First-principles data

monoclinic Ta₅S₈ (C2/m) by PET-OMat-S (machine-learned potential) => V/N 18.7 Å³ per atom
tetragonal Sr₂MgIr₃Sb₄ (P4̄m2), neutral vacant Sr site, 30-atom cell, chemical potentials of the pure elements by MACE-MPA-0 (machine-learned potential) => ΔEf 3.30 eV
orthorhombic MnFe₂Co₂ (0 0 1) surface (Fmmm), 9.9 Å thick film by DFT (r2SCAN) => vacuum work function 4.51 eV
rhombohedral MnIn₂SnO₆ (R3̄), neutral antisite Sn on the In sublattice, calculated in a cell of 30 atoms by HISS (remark: not the ground state) => M_tot per cell 15 μB, largest atomic spin magnetic moment 4.479 μB